{"compound": "Hg2Cd", "space_group": "I4/mmm, tetragonal", "system": "wavelength: 413, thickness: 10", "method": "r2SCAN, from the optical spectrum", "intraband plasma energy ħω_p [eV]": 7.80}
{"compound": "CaY2Ga6", "space_group": "P6/mmm, hexagonal", "method": "r2SCAN, from the optical spectrum", "intraband plasma energy ħω_p [eV]": 3.84}
{"compound": "ZrSnTe", "space_group": "P4/nmm, tetragonal", "method": "r2SCAN, from the optical spectrum", "intraband plasma energy ħω_p [eV]": 2.29}
{"compound": "MgPd4In3", "space_group": "Im-3m, cubic", "system": "wavelength: 633, thickness: 10", "method": "PBEsol, from the optical spectrum", "intraband plasma energy ħω_p [eV]": 7.48}
{"compound": "Th6C", "space_group": "C2/m", "method": "r2SCAN, from the optical spectrum", "intraband plasma energy ħω_p [eV]": 4.35}
{"compound": "CsCl-type TiFe", "method": "r2SCAN, from the optical spectrum", "intraband plasma energy ħω_p [eV]": 3.72}
{"compound": "NbW3Te6Se2", "space_group": "Pmm2", "method": "r2SCAN+rVV10, from the optical spectrum", "intraband plasma energy ħω_p [eV]": 1.44}
{"compound": "ScTe", "space_group": "P63/mmc, hexagonal", "method": "r2SCAN, from the optical spectrum", "intraband plasma energy ħω_p [eV]": 2.31}
{"compound": "Mg5InGa", "space_group": "P4/mmm, tetragonal", "method": "r2SCAN, from the optical spectrum", "intraband plasma energy ħω_p [eV]": 5.03}
{"compound": "KSrTa2O6", "space_group": "P4/mmm, tetragonal", "method": "r2SCAN+rVV10, from the optical spectrum", "intraband plasma energy ħω_p [eV]": 3.96}
{"compound": "Th3GeC2", "space_group": "P63/mmc, hexagonal", "system": "wavelength: 633, thickness: 10", "method": "PBEsol, from the optical spectrum", "intraband plasma energy ħω_p [eV]": 3.28}
{"compound": "KHgCl", "space_group": "Cmcm, orthorhombic", "system": "wavelength: 633, thickness: 10", "method": "r2SCAN, from the optical spectrum", "intraband plasma energy ħω_p [eV]": 1.90}
{"compound": "Y2HgO2", "space_group": "I4/mmm, tetragonal", "method": "r2SCAN, from the optical spectrum", "intraband plasma energy ħω_p [eV]": 4.55}
{"compound": "KNb2O5", "space_group": "Cmmm, orthorhombic", "method": "r2SCAN, from the optical spectrum", "intraband plasma energy ħω_p [eV]": 3.81}
{"compound": "Zr2SeS2", "space_group": "C2/m, monoclinic", "system": "wavelength: 633, thickness: 200", "method": "PBEsol, from the optical spectrum", "intraband plasma energy ħω_p [eV]": 3.93}
{"compound": "Li4AgH3", "space_group": "R-3m, rhombohedral", "method": "r2SCAN, from the optical spectrum", "intraband plasma energy ħω_p [eV]": 4.28}
{"compound": "Mg3Pt3ZnGe3", "space_group": "P3m1, trigonal", "method": "r2SCAN, from the optical spectrum", "intraband plasma energy ħω_p [eV]": 4.97}
{"compound": "ThOCl", "space_group": "P4/nmm", "method": "r2SCAN, from the optical spectrum", "intraband plasma energy ħω_p [eV]": 2.75}
{"compound": "half-Heusler MgPdSb", "method": "r2SCAN, from the optical spectrum", "intraband plasma energy ħω_p [eV]": 6.27}
{"compound": "YNiSi2", "space_group": "Cmcm, orthorhombic", "method": "r2SCAN, from the optical spectrum", "intraband plasma energy ħω_p [eV]": 4.81}
{"compound": "PdPS", "space_group": "P213", "method": "r2SCAN, from the optical spectrum", "intraband plasma energy ħω_p [eV]": 2.89}
{"compound": "rocksalt SnSb", "space_group": "Fm-3m, cubic", "method": "r2SCAN, from the optical spectrum", "intraband plasma energy ħω_p [eV]": 8.68}
{"compound": "BaTi2Nb2O6", "space_group": "P4/mmm, tetragonal", "method": "r2SCAN+rVV10, from the optical spectrum", "intraband plasma energy ħω_p [eV]": 1.79}
{"compound": "LuIrSi", "space_group": "Pnma, orthorhombic", "method": "r2SCAN, from the optical spectrum", "intraband plasma energy ħω_p [eV]": 2.47}
{"compound": "BaAl2", "space_group": "Fd-3m, cubic", "method": "r2SCAN+rVV10, from the optical spectrum", "intraband plasma energy ħω_p [eV]": 4.90}
{"compound": "BaZnGeF", "space_group": "P4/nmm, tetragonal", "method": "r2SCAN+rVV10, from the optical spectrum", "intraband plasma energy ħω_p [eV]": 3.70}
{"compound": "half-Heusler MgAuSn", "space_group": "F-43m", "system": "wavelength: 633, thickness: 10", "method": "PBEsol, from the optical spectrum", "intraband plasma energy ħω_p [eV]": 6.63}
{"compound": "Mg3Pd4Ga", "space_group": "Im-3m, cubic", "system": "wavelength: 633, thickness: 10", "method": "PBEsol, from the optical spectrum", "intraband plasma energy ħω_p [eV]": 5.66}
{"compound": "K3AuHgC16", "space_group": "P-6m2", "method": "r2SCAN, from the optical spectrum", "intraband plasma energy ħω_p [eV]": 4.10}
{"compound": "Pd2Ga3", "space_group": "P-3m1, trigonal", "method": "r2SCAN, from the optical spectrum", "intraband plasma energy ħω_p [eV]": 5.53}
{"compound": "TlBa2TeO6", "space_group": "C2/m, monoclinic", "method": "r2SCAN, from the optical spectrum", "intraband plasma energy ħω_p [eV]": 2.84}
{"compound": "YPtZn", "space_group": "Pnma, orthorhombic", "method": "r2SCAN+rVV10, from the optical spectrum", "intraband plasma energy ħω_p [eV]": 4.08}